First-principles data

1. CoPt, (10-10) slab, approx. thickness 9 Å, Pd instead of the outermost Pt: HSE06 average DOS within approximately ±0.2 eV of the Fermi level 0.369 states/eV per atom, electron spin polarization in an energy window around E_F -31.35 %, highest spin moment of any atom 2.258 Bohr magnetons
2. La3PdGa3Ge2(10-10) [P-62m], 18.8 Å thick film: MACE-MPA-0 (machine-learned potential) surface energy σ 0.79 J m-2